According to DFT (r2SCAN), La6RhO12 (R-3) has an electron eff. mass (ab plane) of 10 m0 and an electron effective mass along the c axis of 4.7 m0.